Simulation summary

N dangling bond (backed by three Si) with added F near the interface of Si3N4 on Si(111), 5.1 Å from interface 1 on the amorphous Si₃N₄ side by HSE (remark: one site in one model; the site was built around H, so may be tight; a lower structure may be missing; not checked against measurements) => passivation reaction energy (negative if exothermic) exchanging atoms with F2 molecules (Fermi level at mid-gap of Si) 0.64 eV, passivation reaction energy (negative if exothermic) from HF, releasing 1/2 H2 (Fermi level at mid-gap of Si) 3.54 eV
N vacancy with added 2 F near the interface of pseudomorphic Al0.25Ga0.75N on GaN(0001), 1.0 Å into the Al0.25Ga0.75N from interface 1, the Ga face, (0001), of GaN against Al0.25Ga0.75N by HSE (remark: one site in one model; not checked against measurements) => passivation reaction energy (negative if exothermic) exchanging atoms with F2 molecules (Fermi level at mid-gap of GaN) -6.41 eV, passivation reaction energy (negative if exothermic) from 2 HF, releasing H2 (Fermi level at mid-gap of GaN) -0.60 eV
missing O atom with 2 F atoms added, near the boundary of amorphous HfO₂ on amorphous InGaZnO₄, 2.0 Å from interface 2 on the amorphous InGaZnO₄ side by HSE (remark: one site in one model; a nearby site is lower; a lower state of another sort isn't counted; a lower structure may be missing; the defect moves or rebonds away from this site; not checked against measurements) => passivation reaction energy (negative if exothermic) exchanging atoms with F2 molecules (Fermi level at mid-gap of amorphous InGaZnO4) -5.01 eV, passivation reaction energy (negative if exothermic) from 2 HF, releasing H2 (Fermi level at mid-gap of amorphous InGaZnO4) 0.80 eV
O vacancy with added 2 F near the interface of SiO2 on Si(001) (model 2), 1.4 Å from interface 1 on the amorphous SiO₂ side by HSE (remark: one site in one model; not checked against measurements) => passivation reaction energy (negative if exothermic) exchanging atoms with F2 molecules (Fermi level at mid-gap of Si) -8.47 eV, passivation reaction energy (negative if exothermic) from 2 HF, releasing H2 (Fermi level at mid-gap of Si) -2.66 eV
missing O atom with 2 F atoms added, near the boundary of amorphous La₂O₃ on amorphous HfO₂, 0.5 Å from interface 1 on the amorphous HfO₂ side by HSE (remark: one site in one model; a lower structure may be missing; includes a wider rearrangement of the stack; not checked against measurements) => passivation reaction energy (negative if exothermic) exchanging atoms with F2 molecules (Fermi level at mid-gap of amorphous La2O3) -9.03 eV, passivation reaction energy (negative if exothermic) from 2 HF, releasing H2 (Fermi level at mid-gap of amorphous La2O3) -3.22 eV
•N≡Ga3 dangling bond with an added F, near the interface of SiO₂ on polar-face GaN, 1.1 Å from the SiO₂/N-face GaN(0001̄) interface (interface 2), on the GaN side by HISS (remark: one site in one model; the site was built around H, so may be tight; a lower structure may be missing; not checked against measurements) => passivation reaction energy (negative if exothermic) exchanging atoms with F2 molecules (Fermi level at mid-gap of GaN) -1.48 eV, passivation reaction energy (negative if exothermic) from HF, releasing 1/2 H2 (Fermi level at mid-gap of GaN) 1.56 eV
C substituting for O, with F added, near the a-SiO₂/a-InGaZnO₄ interface, 5.4 Å from interface 1 on the amorphous InGaZnO₄ side by r²SCAN (remark: one site in one model; includes a wider rearrangement of the stack; a lower state of another sort isn't counted; an unsure charge correction; not checked against measurements) => passivation reaction energy (negative if exothermic) exchanging atoms with F2 molecules (Fermi level at mid-gap of amorphous InGaZnO4) -4.88 eV, passivation reaction energy (negative if exothermic) from HF, releasing 1/2 H2 (Fermi level at mid-gap of amorphous InGaZnO4) -2.06 eV
an O vacancy with added F near the interface of SiO2 on relaxed Si0.5Ge0.5(001), 0.0 Å into the amorphous SiO2 from interface 1 by r²SCAN (remark: one site in one model; its depth differs with its charge; not checked against measurements) => passivation reaction energy (negative if exothermic) exchanging atoms with F2 molecules (Fermi level at mid-gap of Si0.5Ge0.5) -3.07 eV, passivation reaction energy (negative if exothermic) from HF, releasing 1/2 H2 (Fermi level at mid-gap of Si0.5Ge0.5) -0.25 eV
normal As-As bond with 2 extra F atoms near the Al₂O₃/GaAs(001) interface with As termination, 1.0 Å beneath the top (001) surface of GaAs, As-terminated, in contact with Al₂O₃, interface 1 by r²SCAN (remark: one site in one model; the passivant doesn't stay bonded at the defect; the defect moves or rebonds away from this site; not checked against measurements) => passivation reaction energy (negative if exothermic) exchanging atoms with F2 molecules (Fermi level at mid-gap of GaAs) -9.93 eV, passivation reaction energy (negative if exothermic) from 2 HF, releasing H2 (Fermi level at mid-gap of GaAs) -4.29 eV
Sn substituting for In, with F added, near the a-HfO₂/a-In₂O₃ interface, 6.6 Å from interface 1 on the amorphous In₂O₃ side by HSE (remark: one site in one model; the passivant doesn't stay bonded at the defect; includes a wider rearrangement of the stack; not checked against measurements) => passivation reaction energy (negative if exothermic) exchanging atoms with F2 molecules (Fermi level at mid-gap of amorphous In2O3) -2.37 eV, passivation reaction energy (negative if exothermic) from HF, releasing 1/2 H2 (Fermi level at mid-gap of amorphous In2O3) 0.54 eV
(V_O + F) complex near the interface of a HfO₂/SiO₂ stack on a Si(001) substrate, 0.1 Å deep in a-SiO₂ from interface 1 (top (001) surface of Si) by HISS (remark: one site in one model; not checked against measurements) => passivation reaction energy (negative if exothermic) exchanging atoms with F2 molecules (Fermi level at mid-gap of Si) -3.64 eV, passivation reaction energy (negative if exothermic) from HF, releasing 1/2 H2 (Fermi level at mid-gap of Si) -0.59 eV